Simulation summary

Cs2Rb2Li2BiSb (space group Pm, #6) / r²SCAN / average distance from Sb to its 2 nearest neighbors 2.679 Å / average distance from Bi to its 2 nearest neighbors 2.744 Å